Calculated properties

[r²SCAN+rVV10] Co2Ge [Pnma]: near-Fermi-level density of states (DOS, window half-width ≈ 0.4 eV) = 0.767 states/eV per atom, spin polarization ratio near the Fermi energy = -44.22 %, largest on-site spin moment = 1.200 μB
[DFT (PBEsol)] BaIrPdIn2 [P4/nmm], neutral In vacancy (4-fold site), 30-atom cell: near-Fermi-level density of states (DOS, window half-width ≈ 0.4 eV) = 0.503 states/eV per atom
[DFT (PBEsol)] Ba2Mg3Zn [R-3m], neutral hydrogen interstitial (H_i), supercell of 24 atoms: near-Fermi-level density of states (DOS, window half-width ≈ 0.4 eV) = 0.837 states/eV per atom
[SOGGA] YCuAl2 [C2/m], neutral copper vacancy (V_Cu) (site 1 of 2), supercell of 36 atoms: near-Fermi-level density of states (DOS, window half-width ≈ 0.4 eV) = 0.553 states/eV per atom
[DFT (PBEsol)] ZrMn6AlSn5 [P-6m2], tin-site lead (Pb_Sn) (site 3 of 4), on 1 of 15 sublattice sites: near-Fermi-level density of states (DOS, window half-width ≈ 0.4 eV) = 0.626 states/eV per atom, spin polarization ratio near the Fermi energy = 7.27 %, total spin moment m_s of the cell = 36.27 μB, largest on-site spin moment = 2.225 μB
[TASK] Sr3ZrAl2O9 [P-3m1]: near-Fermi-level density of states (DOS, window half-width ≈ 0.4 eV) = 0.544 states/eV per atom
[DFT (PBEsol)] TiAu4 [I4/m] (remark: doubtful: the average over energy may be far from the value at the Fermi level itself, and can even change the other way): near-Fermi-level density of states (DOS, window half-width ≈ 0.4 eV) = 0.745 states/eV per atom
[rVV10] TaS5 [P2_1/m]: near-Fermi-level density of states (DOS, window half-width ≈ 0.4 eV) = 0.312 states/eV per atom, polycrystalline shear modulus in the Voigt-Reuss-Hill approximation = 15.55 GPa, Hill Young's modulus E_H = 40.44 GPa, Poisson's ratio ν_H in the Hill approximation = 0.301
[DFT-LDA] Ag3Cu3Sn2 [P4mm], tin-site cadmium (Cd_Sn) (next to 4 Ag and 8 Cu), on 1 of 8 sublattice sites: near-Fermi-level density of states (DOS, window half-width ≈ 0.4 eV) = 0.267 states/eV per atom
[HISS] V3GaN [Cmcm], neutral gallium vacancy (Vac_Ga), supercell of 30 atoms: near-Fermi-level density of states (DOS, window half-width ≈ 0.4 eV) = 0.442 states/eV per atom
[HSEsol] α-TiAu, gold-site zirconium (Zr_Au), doped with 6.25% zirconium: near-Fermi-level density of states (DOS, window half-width ≈ 0.4 eV) = 0.446 states/eV per atom
[r2SCAN meta-GGA] Ti6NO2 [P-31m]: near-Fermi-level density of states (DOS, window half-width ≈ 0.4 eV) = 0.629 states/eV per atom
[HSE06 hybrid DFT] MgAu5As [P4/mmm], gold-site nickel (Ni_Au) (10-fold site), on 1 of 20 sublattice sites: near-Fermi-level density of states (DOS, window half-width ≈ 0.4 eV) = 0.302 states/eV per atom
[DFT (PBEsol)] Pd2AuCu3 [P4/mmm]: near-Fermi-level density of states (DOS, window half-width ≈ 0.4 eV) = 0.373 states/eV per atom
[DFT (PBEsol)] Ba3ScTi2O9 [P-3m1], titanium-site bismuth (Bi_Ti), on 1 of 4 sublattice sites: near-Fermi-level density of states (DOS, window half-width ≈ 0.4 eV) = 0.420 states/eV per atom, spin polarization ratio near the Fermi energy = -10.72 %, total spin moment m_s of the cell = 0.610 μB, largest on-site spin moment = 0.095 μB
[r2SCAN meta-GGA] Co6Hf2ZrSi6 [C2/m], neutral cobalt on the silicon site (Co_Si) (site 1 of 3), supercell of 30 atoms: near-Fermi-level density of states (DOS, window half-width ≈ 0.4 eV) = 0.523 states/eV per atom
[HSE06 hybrid DFT] LaZnIn [P31m], Al substituting for Zn (next to 3 In and 6 La), 1 in 9: near-Fermi-level density of states (DOS, window half-width ≈ 0.4 eV) = 0.518 states/eV per atom
[HSE06 hybrid DFT] NiHfAs2 [Pnma]: near-Fermi-level density of states (DOS, window half-width ≈ 0.4 eV) = 0.344 states/eV per atom
[HISS+SOC] HfTi5N5 [C2/m]: near-Fermi-level density of states (DOS, window half-width ≈ 0.4 eV) = 0.306 states/eV per atom
[HSE06 hybrid DFT] Ti6Rh7Al16 [Fm-3m], rhodium-site nickel (Ni_Rh) (site 1 of 2), on 1 of 7 sublattice sites: near-Fermi-level density of states (DOS, window half-width ≈ 0.4 eV) = 0.341 states/eV per atom
[DFT (PBEsol)] Y5Rh2Au [Fmmm]: near-Fermi-level density of states (DOS, window half-width ≈ 0.4 eV) = 0.884 states/eV per atom
[SG4] Mg4PdBi [C2/c]: near-Fermi-level density of states (DOS, window half-width ≈ 0.4 eV) = 0.342 states/eV per atom
[r²SCAN-L] ZrIr2Pd [P4/mmm]: near-Fermi-level density of states (DOS, window half-width ≈ 0.4 eV) = 0.710 states/eV per atom
[mBEEF] Sc5Ti3N8 [R-3m]: near-Fermi-level density of states (DOS, window half-width ≈ 0.4 eV) = 0.263 states/eV per atom